Computed values

Q: What does r²SCAN+D3(BJ) give for monoclinic S1 Sb4 Te5 (Pm)?
A: The formation energy is -0.14 eV/atom.

Task: estimate the HSE06 result for monoclinic Fe-Ga-Al compound Fe6Ga2Al (C2/m) (remark: doubtful: it includes the strain energy of another functional's geometry).
Answer: formation energy -0.12 eV/atom

Q: What does SOGGA give for Pd6AgZn2 (Fmmm)?
A: The formation energy is -0.27 eV/atom.

Q: What does PBEsol give for tetragonal Mn-Cu-Al compound Mn4CuAl5 (P4/mmm)?
A: The formation energy is -0.24 eV/atom.